DFT results

Q: What does rVV10 give for C8H9NTe in P-1?
A: The ΔHf is -0.05 eV/atom.

Q: What does DFT-r2SCAN give for orthorhombic Bi1 Ca1 Co1 La2 in Imma (-0.5% biaxial strain in the (001) plane)?
A: The D(E) averaged from about 0.2 eV below to about 0.2 eV above EF is 0.591 states/eV per atom, the strain energy per atom is 0.480 meV atom⁻¹ and the mean in-plane normal stress in the tension-positive convention is -0.521 GPa.

Q: What does WC give for CsCl-type CuTi?
A: The net magnetic moment μ is 0.42 μ_B/atom.

Q: What does MACE-MPA-0 (machine-learned potential) give for ScFe5 in P6/mmm?
A: The ΔHf is -0.06 eV/atom.

Q: What does DFT-r2SCAN give for monoclinic Al2 B1 Cu4 In1 S8 in C2 (+1% biaxial strain in the (001) plane)?
A: The atomic volume is 18.1 A^3/atom.

Q: What does DFT-HSE06 give for orthorhombic Ca4 S1 Te4 Zn1 in Immm?
A: The mass density is 4.366 g/cm³, the average nearest-neighbor distance ⟨dNN⟩ is 2.944 Å, the cell parameter a is 4.227 Å, the unit cell dimension b is 6.344 Å, the unit-cell edge length c is 21.79 Å and the ⟨d⟩ from the Zn site to its 6 NNs is 2.948 Å.

Task: estimate the PET-OMAD-S (machine-learned potential) result for Sc2NbB6 in P6/mmm (+1.8% shear strain between [11-20] and [1-100]).
Answer: strain energy per atom 2.290 meV atom⁻¹ and τ 4.321 GPa

Q: What does v2-sregTM give for Fr3KBr4 in Cmmm (+1.5% uniaxial strain along [010])?
A: The theoretical minimum direct band gap is 3.875 eV.